Calculated properties

| compound | case | method | remark | result |
|---|---|---|---|---|
| baddeleyite-type hafnium(IV) oxide | As_{O}, threefold O site, charge +1, As relaxed off the site, like an interstitial beside a vacancy | HSE06 hybrid DFT | - | smallest eigenvalue of the on-site force-constant matrix of As 9.8 eV/Å²; intermediate principal value of the onsite force-constant tensor Φii of the arsenic atom 13.3 eV/Å²; on-site IFC of As (stiffest axis) 26.6 eV/Å² |
| cubic zinc monoselenide | As_{Zn}, charge +1 | DFT (PBEsol) | from a small supercell, whose images affect the defect strongly | diagonal element of the isotropic on-site force-constant matrix of As 7.4 eV/Å² |